Simulation summary

Cu adatom on fcc Cu(110), ideal, unreconstructed surface by PBEsol + transition-state theory with r2SCAN vibrations (remark: the same calculation in r2SCAN missed its lab check) → log₁₀(D∥ / cm² s⁻¹) of the defect at 300 °C, parallel to [1̄10] -5.1, log10(δD_s / cm³ s⁻¹) at 100 °C along [1̄10] -19.7, log10(δD_s / cm³ s⁻¹) at 300 °C along [1̄10] -16.2, log10(δD_s / cm³ s⁻¹) at 400 °C along [1̄10] -15.2
Ru vacancy on the Ru/Si-terminated (110) surface of CsCl-type RuSi, ideal, unreconstructed surface by PBEsol + transition-state theory with r2SCAN vibrations (remark: the same calculation in r2SCAN missed its lab check on pure metals' adatoms) → log₁₀(D∥ / cm² s⁻¹) of the defect at 300 °C, parallel to [001] -20.9, log10 of the surface mass-transport diffusivity δD (cm³/s) at 100 °C along [001], stoichiometric crystal -44.2, log10 of the surface mass-transport diffusivity δD (cm³/s) at 300 °C along [001], stoichiometric crystal -32.6, log10 of the surface mass-transport diffusivity δD (cm³/s) at 400 °C along [001], stoichiometric crystal -29.3
Sc vacancy on Al-terminated L12 Al3Sc(110), lowest-energy termination, no surface reconstruction by r2SCAN + transition-state theory with r2SCAN vibrations (remark: this method missed its lab check on pure metals' adatoms; a lower path may exist) → log₁₀(D∥ / cm² s⁻¹) of the defect at 300 °C, parallel to [001] -20.2, log10 of the surface mass-transport diffusivity δD (cm³/s) at 100 °C along [001], stoichiometric crystal -52.9, log10 of the surface mass-transport diffusivity δD (cm³/s) at 300 °C along [001], stoichiometric crystal -36.8, log10 of the surface mass-transport diffusivity δD (cm³/s) at 400 °C along [001], stoichiometric crystal -32.4
the Si adatom on Si/Zr-terminated CrB-type ZrSi(001), ideal cut by r2SCAN + transition-state theory with r2SCAN vibrations (remark: this method missed its lab check on pure metals' adatoms; this ideal face wouldn't be stable in equilibrium) → log₁₀(D∥ / cm² s⁻¹) of the defect at 300 °C, parallel to [100] -12.2
the Zr adatom on Si-terminated C49 ZrSi2(021), ideal cut by RPBE + transition-state theory with r2SCAN vibrations (remark: the same calculation in r2SCAN missed its lab check on pure metals' adatoms; a lower form of the defect may exist; uses lower magnetic states in which it wasn't relaxed; another, rearranged cut of this plane is lower; this ideal face wouldn't be stable in equilibrium) → log₁₀(D∥ / cm² s⁻¹) of the defect at 300 °C, parallel to [100] -13.1, log10 of the surface mass-transport diffusivity δD (cm³/s) at 100 °C along [100], stoichiometric crystal -51.1, log10 of the surface mass-transport diffusivity δD (cm³/s) at 300 °C along [100], stoichiometric crystal -36.5, log10 of the surface mass-transport diffusivity δD (cm³/s) at 400 °C along [100], stoichiometric crystal -32.4
single Pt vacancy at the Pt-terminated I4/mmm-Pt₂Si(101) surface, lowest-energy termination, no surface reconstruction by r2SCAN + transition-state theory with r2SCAN vibrations (remark: this method missed its lab check on pure metals' adatoms; this ideal face wouldn't be stable in equilibrium) → log₁₀(D∥ / cm² s⁻¹) of the defect at 300 °C, parallel to [010] -10.1
Zr₄Al₃ (P6/mmm), Zr–vacancy pair on the Al sublattice by PBEsol + transition-state theory with r2SCAN vibrations (remark: the same calculation in r2SCAN missed its lab check on diffusion in compounds; a lower path may exist) → log10 of the defect diffusion coefficient along the c axis in cm²/s at 300 °C -49.6
Al vacancy on Al/Lu-terminated C15 Al2Lu(110), lowest-energy termination, no surface reconstruction by r2SCAN + transition-state theory with r2SCAN vibrations (remark: this method missed its lab check on pure metals' adatoms; its lowest form is Al vacancy plus Al on Lu's site plus Lu on Al's site; a lower path may exist; uses lower magnetic states in which it wasn't relaxed; a lower electronic state may exist; this ideal face wouldn't be stable in equilibrium) → log10[Dd (cm²/s)] across [1̄10] at T = 300 °C -22.2, lg(δD) for surface mass transport, δD in cm³/s, T = 100 °C, across [1̄10], stoichiometric crystal -50.5, lg(δD) for surface mass transport, δD in cm³/s, T = 300 °C, across [1̄10], stoichiometric crystal -35.5, lg(δD) for surface mass transport, δD in cm³/s, T = 400 °C, across [1̄10], stoichiometric crystal -31.4